Simulation summary

Si2CN4 in Aea2, orthorhombic / DFT (PBEsol) (remark: doubtful) / harmonic average of the effective mass of holes over crystal directions 1.951 mₑ